According to DFT (PBEsol), La<sub>3</sub>Pd<sub>4</sub>Zn<sub>4</sub> [Immm] (structure optimized with r2SCAN, axes chosen so that c > b > a) has an average Fermi velocity of 4.68 ×10⁵ m/s.
At the HSE06 hybrid DFT level, a defect pair of C on the O site and Si on the Hf site (C<sub>O</sub>–Si<sub>Hf</sub>) in ordered Hf<sub>0.5</sub>Zr<sub>0.5</sub>O<sub>2</sub> [Pc] (ordered phase of the alloy, minimum-energy defect configuration at each q) (remark: the supercell may bias an open shell's anisotropy; its two charges lie on unlike sites or axes; a charge isn't stable at this strain; not checked against measurements) shows a CTL (+1/-2) referenced to the valence band edge, cell volume changed hydrostatically by -1.5% of 3.556 eV, a thermodynamic transition level ε(+1/-2) relative to the valence band maximum under -2% biaxial strain in the (001) plane of 3.635 eV and a thermodynamic transition level ε(+1/-2) relative to the valence band maximum under +2% biaxial strain in the (001) plane of 3.414 eV.
At the rev-vdW-DF2 on r2SCAN+rVV10 geometries level, one Ne atom on free-standing pristine monolayer 1T-PtSe2 (remark: r2SCAN+rVV10 missed its lab check on the few such cases measured) shows a physisorption binding energy E<sub>b</sub> (negative for a bound state) of -0.030 eV.
According to r2SCAN ΔSCF on r2SCAN+rVV10 geometries, a surface Al atom (bonded to 2 O and F, and to Cl of the adsorbate; 1.6 Å below the adsorbate-free surface's top heavy atom) beside reacted BCl3 (split into BCl2 (on O) and Cl (on Al)) on amorphous Al<sub>2</sub>O<sub>3</sub> bearing 7.2 fluorine atoms per square nanometer (θ = 0.90 nm⁻²) (remark: its lab check passed, but had no case like this; one small patch, and a learned potential made the glass; the surface is metastable, as it has a lower form; other products may be lower) has an Al 2p3/2 binding energy shift relative to the substrate peak of 0.20 eV, an Al 2p3/2 core-level shift excluding final-state screening, relative to the same line of the substrate of 0.01 eV and a ΔBE_final(Al 2p3/2) vs. substrate peak of 0.19 eV.
According to r2SCAN meta-GGA, LaCoAl4 [Pmma] (r2SCAN structure, axes b < c < a) has an average Fermi velocity of 3.76 ×10⁵ m/s.
According to HSE06 on r2SCAN+rVV10 geometries, HfO<sub>2</sub> + 3.12 at.% Sr (cation basis), orthorhombic Pbca, antipolar, with 1.56% of O sites empty to balance the dopant charge (coherent with the (001) plane of the polar phase at 0% biaxial strain, in its own most stable orientation, one SQS supercell (Hf<sub>31</sub>SrO<sub>63</sub>)) (remark: not checked against measurements) has an energy of the highest filled state with respect to the polar Pca2_1 film's, with the anions as the alignment reference of -0.07 eV and an anion-aligned conduction band edge, with the polar Pca21 film's conduction band edge as zero of 0.55 eV.
At the r2SCAN+rVV10//rev-vdW-DF2 level, the CH<sub>3</sub>CHC* ⟶ CH<sub>2</sub>CHC* + H* dissociation on the mixed Ru/Si-terminated (110) facet of RuSi (CsCl type) (remark: not checked against measurements) shows a reaction energy with each species adsorbed separately of 0.36 eV.
At the r2SCAN on HSE06 geometries level, interstitial H (H<sub>i</sub>) in AlN (aluminum nitride) (charge 0, spin 1/2, about C3v symmetry, nucleus: Al with 4 N at 1.89 to 1.90 Å, 2.45 Å from the atom with the most spin, mean of 3 alike) (remark: this charge is never the stable one; the isotropic part lacks core polarization) shows an isotropic hyperfine parameter a for ²⁷Al of 4.62 MHz and a ²⁷Al anisotropic hyperfine constant b (A∥ = a + 2b) of 1.04 MHz.
According to DFT (PBEsol), high-angle Σ5 (210)[001] symmetric tilt GB of fcc Ir (remark: not checked against measurements) has a separation work of 5.34 J m⁻².
At the r2SCAN meta-GGA level, a peroxo species hosting self-trapped holes (charge state +2) in amorphous InGaZnO<sub>4</sub> from a 3 K/ps quench (residing within a few Å of oxygen at the upper edge of the valence band, initially 1.89, 1.94, 1.99 and 2.10 Å from its bonded zinc atoms) (remark: a learned potential made the glass; not checked against measurements, and a related check on crystals missed; one site in one model) shows a (+2/0) CTL below the CBM of 1.31 eV and a (+2/0) CTL above the VBM of 0.04 eV.
According to LDA on r2SCAN geometries, 1/2[1-10](111) slip in InP (indium(III) phosphide) [F-43m] (shuffle-set slip, ε<sub>zz</sub> = −3% (z along the slip-plane normal), with the work term for the corresponding constant stress) (remark: not checked against measurements) has an unstable stacking energy, atoms relaxed laterally as well as along the fault normal of 746 mJ/m².
According to HSE06 (relaxed in HSE06), N occupying the oxygen site in amorphous 5:1:3 In-Ga-Zn oxide (on the oxygen site formerly bound to gallium at 1.92 Å, zinc at 2.14 Å and indium at 2.26 and 2.28 Å) (remark: a learned potential made the glass; not checked against measurements, and a related check on crystals missed; one site in one model) has a ΔE<sub>rxn</sub> of O vacancy filling (½N<sub>2</sub> reference, charge 0 → -1, E<sub>F</sub> = E<sub>C</sub>, negative when favored) of -0.56 eV.